20 µm of 3C-C, doped to 2e15 cm⁻³; GGA-PBEsol; ΔE vs. binaries 0.0 meV/atom
20-micrometer layer of the 2H polytype of AlGaN2 with 2.2 × 10¹⁶ dopant atoms/cm³; GGA-PBEsol; ΔE vs. binaries 7.9 meV/atom
GaP with a thickness of 0.8 µm and a doping concentration of 1 × 10¹⁵ cm⁻³; GGA-PBEsol; ΔE vs. binaries 0.0 meV/atom